Calculated properties

[the study of a defect (r2SCAN, against HSE06's band edges)] tetragonal AlHg2AgS4 (#121), silver self-interstitial (Ag_i): defect formation energy (DFE) with EF at the center of the band gap, under defect-favoring growth conditions = 0.39 eV, formation energy of the interstitial with the Fermi level at midgap, referenced to the pure element = 0.39 eV
[r2SCAN+rVV10] tetragonal AgErSb2 (#129): atomic volume = 24 Å³ per atom
[the study of a defect (r2SCAN, along one configuration coordinate)] paratellurite (tellurium dioxide), gallium replacing tellurium (GaTe): FWHM of the defect emission band at 300 K = 0.64 eV, Huang-Rhys factor of the defect = 25.5
[r²SCAN] SrCaAl2Si2N6 (P1): atomic volume = 12 Å³ per atom
[r2SCAN+rVV10] orthorhombic PtAsS(1 0 0) slab (#60): E_vac − E_CBM (semilocal DFT) = 4.45 eV, semilocal IP = 5.81 eV
[r2SCAN+rVV10] hexagonal BiSc2Te (#194): atomic volume = 26 Å³ per atom
[r²SCAN] orthorhombic Ga5Ni3Zr2 (#36): calculated band gap = 0.0 eV
[r²SCAN] rhombohedral Ti3N2(01-12) slab (#167): γ_surf = 2.3 J/m2
[r²SCAN] ScMgNi (Cmcm), (010) surface, no spin: γ_surf = 0.8 J/m2
[r²SCAN] CaAgBi2 (I4/mmm): ρ_calc = 8.56 g cm⁻³, formation energy with respect to competing phases = 69 meV/atom, cohesive energy = 2.80 eV/atom, Fermi-level density of states = 0.46 per eV per atom
[r²SCAN] cubic Ir7Tm4Ge6 (#229) (remark: 4f moments left out): magnetic moment = 0.0 μB/atom
[r²SCAN] orthorhombic La5As4Se(0 1 0) slab (#71): energy of hydrogen adsorption with the regularized-restored SCAN (r²SCAN) functional = 0.42 eV, ΔE_ads(NH2) at the r²SCAN level = -0.40 eV, E_ads(H) − E_ads(NH2) (r²SCAN) = 0.82 eV
[r²SCAN] hexagonal Ni3Pr7 (#186): atomic volume = 28 Å³ per atom
[r²SCAN] monoclinic Al2Sr2SiO7 (#4): ρ_calc = 3.79 g cm⁻³, formation energy with respect to competing phases = -22 meV/atom, cohesive energy = 6.27 eV/atom
[HSE] cubic IrCaNaH6 (#216): calculated band gap = 4.8 eV
[QSGW with the vertex] hexagonal cadmium selenide: vertex-corrected QSGW band gap = 2.12 eV, lowest direct QP bandgap (QSGW incl. vertex correction) = 2.12 eV [experiment: band gap = 1.74 eV (hexagonal), band gap = 1.73 eV (wurtzite, at Γ)]
[r²SCAN] tetragonal Al3Fe5B2(2 1 0) slab (#127): γ_surf = 2.0 J/m2
[r2SCAN+rVV10] monoclinic (NH3OH)2C4O4N10·H2O (#4): magnetic moment = 0.0 μB/atom
[r2SCAN+U] monoclinic VZrO4 (#13): enthalpy of formation = -3.1 eV/atom
[r²SCAN] rhombohedral Sn2Pt3Mg2 (#160), neutral magnesium-site vacancy (VMg): change in total supercell magnetisation on introducing a vacancy = 0.00 μ_B
[r²SCAN] orthorhombic NiTaGe (#62): ρ_calc = 12.37 g cm⁻³, formation energy with respect to competing phases = -77 meV/atom, cohesive energy = 5.95 eV/atom, Fermi-level density of states = 0.45 per eV per atom
[r²SCAN] tetragonal Al16Fe3Y4 (#123): atomic volume = 18 Å³ per atom
[DD-RSH-CAM with spin-orbit coupling] tetragonal AlZn2AgS4 (#121): calculated difference between the lowest direct and fundamental band gaps (E_dir − Eg) in DD-RSH-CAM = 0.00 eV
[a search for surface states (r2SCAN)] orthorhombic Cu2AgPS4 (#31) (remark: may differ on a face or cut of like energy): calculated extent of unoccupied surface states into the band gap = 0.00 eV, calculated extent of occupied surface states into the band gap = 0.00 eV, calculated total in-gap energy width of surface states = 0.00 eV